{"compound": "BaSrIrGe", "space_group": "R3m", "system": "193Ir Mössbauer spectrum", "method": "r2SCAN+rVV10", "Ir IS vs. Ir metal [mm/s]": 0.81}
{"compound": "IrPd3B2", "space_group": "C2/m", "system": "193Ir Mössbauer spectrum", "method": "DFT-r2SCAN", "Ir IS vs. Ir metal [mm/s]": 0.27}